First-principles data

| crystal | symmetry | case | theory | remark | result |
|---|---|---|---|---|---|
| LaAuAl | Imm2, no. 44 | neutral vacancy on the La sublattice (12-fold site), cell size N_atoms = 24 | TASK | - | mean density of states in a window of roughly ±0.4 eV centred on EF 0.480 states/eV per atom |
| Sc5As4Se | I4/m, no. 87 | - | r2SCAN+SOC | - | mean density of states in a window of roughly ±0.4 eV centred on EF 0.254 states/eV per atom |
| Ru3Pt4NiAl4 | Cm, no. 8 | Cu on the Pt site (next to 3 Al and 5 Ru), site fraction 1/12 | HSEsol | - | mean density of states in a window of roughly ±0.4 eV centred on EF 0.470 states/eV per atom |
| HfZrPd2Ge4 | P4mm | - | r2SCAN | - | mean density of states in a window of roughly ±0.4 eV centred on EF 0.512 states/eV per atom |
| NbSn4S8Se2 | P-3m1 | Sb substituting for Sn (next to 3 S and 3 Se), 1 in 16 | SG4 | - | mean density of states in a window of roughly ±0.4 eV centred on EF 0.225 states/eV per atom |
| ReMo2WB8 | Pm, no. 6 | - | LDA | - | mean density of states in a window of roughly ±0.4 eV centred on EF 0.259 states/eV per atom |
| Hf2Nb2WC5 | R3m, no. 160 | neutral vacancy on the Nb sublattice (site 1 of 2), cell size N_atoms = 40 | v2-sregTM | - | mean density of states in a window of roughly ±0.4 eV centred on EF 0.218 states/eV per atom |
| Co7Ag5Cu2 | P3m1, no. 156 | - | LDA | - | mean density of states in a window of roughly ±0.4 eV centred on EF 1.734 states/eV per atom; largest local spin magnetic moment μ_spin 0.000 μ_B |
| diplatinum silicide (Pt2Si) | P31m, no. 157 | Zn on the Pt site (4-fold site), site fraction 1/18 | r2SCAN | - | mean density of states in a window of roughly ±0.4 eV centred on EF 0.138 states/eV per atom |
| L12 PtCu3 | - | - | HSE06 | - | mean density of states in a window of roughly ±0.4 eV centred on EF 0.278 states/eV per atom |
| ZrAu | P4/mmm | - | OFR2 | - | mean density of states in a window of roughly ±0.4 eV centred on EF 0.998 states/eV per atom |
| W2Mo2Co | P1, no. 1 | - | PBEsol | - | mean density of states in a window of roughly ±0.4 eV centred on EF 0.991 states/eV per atom; spin polarization P close to the Fermi level -11.71 %; largest local spin magnetic moment μ_spin 1.248 μ_B |
| Mg2AuAg | P4/mmm, no. 123 | Ca on the Mg site, site fraction 1/16 | r2SCAN-L | - | mean density of states in a window of roughly ±0.4 eV centred on EF 0.297 states/eV per atom |
| Ca2RhPt3Si4 | P-4m2 | - | HSEsol | - | mean density of states in a window of roughly ±0.4 eV centred on EF 0.291 states/eV per atom |
| Sr2ZnGeN | P-1, no. 2 | neutral vacancy on the Zn sublattice, cell size N_atoms = 30 | PBEsol | - | mean density of states in a window of roughly ±0.4 eV centred on EF 0.214 states/eV per atom |
| NbMoRuC | P-6m2, no. 187 | Zr on the Nb site, site fraction 1/8 | r2SCAN+SOC | - | mean density of states in a window of roughly ±0.4 eV centred on EF 0.595 states/eV per atom |
| La2Sc2In2O | I4/mmm, no. 139 | Ge on the In site, site fraction 1/10 | r2SCAN+SOC | - | mean density of states in a window of roughly ±0.4 eV centred on EF 0.652 states/eV per atom |
| L12 TaIr3 | Pm-3m | In substituting for Ir, 1 in 24 | r2SCAN | - | mean density of states in a window of roughly ±0.4 eV centred on EF 0.350 states/eV per atom |
| hP12-WB2 | P63/mmc | - | r2SCAN | - | mean density of states in a window of roughly ±0.4 eV centred on EF 0.249 states/eV per atom |
| delta′-niobium nitride | - | F on the N site, dopant: F, 5.56% | HSE06 | - | mean density of states in a window of roughly ±0.4 eV centred on EF 0.152 states/eV per atom |
| La5Pd2Ga | Fmmm | neutral Ga vacancy, 32-atom cell | HSE06 | doubtful: the average over energy may be far from the value at the Fermi level itself, and can even change the other way | mean density of states in a window of roughly ±0.4 eV centred on EF 0.859 states/eV per atom |
| Ta2Co | I4/mcm | As substituting for Co, 1 in 8 | r2SCAN | - | mean density of states in a window of roughly ±0.4 eV centred on EF 0.847 states/eV per atom |
| BaYB12 | Fm-3m | - | r2SCAN | - | mean density of states in a window of roughly ±0.4 eV centred on EF 0.069 states/eV per atom |
| Sc3CF3 | R-3, no. 148 | - | TM | - | mean density of states in a window of roughly ±0.4 eV centred on EF 0.392 states/eV per atom |